Calculated properties

Task: estimate the rev-vdW-DF2 result for an ordered monolayer of the amine C10H6F17N (R-NH2 → RNH2*, R = 1H,1H,2H,2H-perfluorodecyl) on (111) face of bare palladium (3.81 molecules per nm², 1 per cell) (remark: this kind of calculation missed its lab check; r2SCAN+rVV10's magnetism here may be an artefact; such tilts were far too large).
Answer: tail tilt angle θ from the surface normal 29 deg

Q: What does rev-vdW-DF2 give for an ordered monolayer of the carboxylic acid C12H25NO2 (R-COOH → RCOO* + ½ H2, R = 11-aminoundecyl) on (111) face of bare platinum (3.75 molecules per nm², 1 per cell) (remark: this kind of calculation missed its lab check; such tilts were far too large)?
A: The tail tilt angle θ from the surface normal is 48 deg.

Q: What does rev-vdW-DF2 give for an ordered monolayer of the phosphonic acid C11H25O4P (R-PO(OH)2 → RPO3H* + H*, R = 11-hydroxyundecyl, H* on a surface anion) on uncovered (110) surface of SnO2 with the rutile structure (2.33 molecules per nm², 1 per cell) (remark: this kind of calculation missed its lab check; sensitive to the slab's thickness; such tilts were far too large; protons moved, so the layer isn't quite the equation's product)?
A: The tail tilt angle θ from the surface normal is 66 deg.

Task: estimate the rev-vdW-DF2 result for an ordered monolayer of the phosphonic acid C11H25O4P (R-PO(OH)2 → RPO3H* + ½ H2, R = 11-hydroxyundecyl) on (111) face of bare nickel (4.81 molecules per nm², 1 per cell) (remark: this kind of calculation missed its lab check; such tilts were far too large).
Answer: tail tilt angle θ from the surface normal 21 deg

Task: estimate the rev-vdW-DF2 result for an ordered monolayer of the carboxylic acid C9H18O2 (R-COOH → RCOO* + ½ H2, R = octyl) on bare Al(111) (3.63 molecules per nm², 1 per cell) (remark: this kind of calculation missed its lab check; such tilts were far too large).
Answer: tail tilt angle θ from the surface normal 52 deg

Task: estimate the rev-vdW-DF2 result for an ordered monolayer of the carboxylic acid C13H23F3O2 (R-COOH → RCOO* + H*, R = 12,12,12-trifluorododecyl, H* on a surface anion) on bare monoclinic ZrO2(-111) (2.25 molecules per nm², 1 per cell) (remark: this kind of calculation missed its lab check; such tilts were far too large).
Answer: tail tilt angle θ from the surface normal 66 deg

Task: estimate the rev-vdW-DF2 result for an ordered monolayer of the amine C6H7N (R-NH2 → RNH2*, R = phenyl) on adsorbate-free wurtzite-structure ZnO(10-10) (2.98 molecules per nm², 1 per cell) (remark: this kind of calculation missed its lab check; such tilts were far too large).
Answer: tail tilt angle θ from the surface normal 53 deg

Task: estimate the rev-vdW-DF2 result for an ordered monolayer of the phosphonic acid C8H19O3P (R-PO(OH)2 → RPO3H* + ½ H2, R = octyl) on bare Ru(10-10) (4.36 molecules per nm², 1 per cell) (remark: this kind of calculation missed its lab check; such tilts were far too large).
Answer: tail tilt angle θ from the surface normal 38 deg